{"compound": "Ba4SbICl4", "space_group": "Cm", "method": "PBEsol0+SOC", "remark": "doubtful: the cell and its end members may not have kept one structure", "formation energy referenced to the C2/m phases of Ba4SbI5 and Ba4SbCl5 [meV/atom]": -13.16}
{"compound": "Ba4SbI2Cl3", "space_group": "Cm", "method": "DFT (r2SCAN)", "remark": "doubtful: the cell and its end members may not have kept one structure", "formation energy referenced to the C2/m phases of Ba4SbI5 and Ba4SbCl5 [meV/atom]": 21.87}